Crystal & Space group & System & Theory & Remark & E_vac − E_CBM [eV] \\
\hline
ZnWO4 & P2/c & (010) surface, 11.4 Å film & DFT-r2SCAN & - & 4.06 \\
GeSiO4 & I41md & (110) surface, 4.3 Å film & DFT (LDA) & - & 5.94 \\
SnGeSe2 & Cmc21 & (110) surface, 4.2 Å film & DFT-r2SCAN & - & 4.18 \\
ordered Zr0.5Ti0.5O2(1 0 0) surface & No. 51 & slab thickness = 7.8 Å & DFT-r2SCAN & - & 4.14 \\
ordered ZrNCl0.75Br0.25 & - & nanosheet & DFT-r2SCAN & doubtful & 4.57 \\
diamond-cubic Ge & Fd-3m & (111) surface, 16.6 Å film, hydrogen-capped & DFT-PBEsol & - & 4.24 \\
ordered WS0.5Se1.5 & No. 12 & nanosheet, 1-layer slab & r²SCAN+D3(BJ) & doubtful & 3.54 \\
Li2BiNbO6(11-20) surface & No. 148 & slab thickness = 10.3 Å & vdW-DF-cx & - & 6.18 \\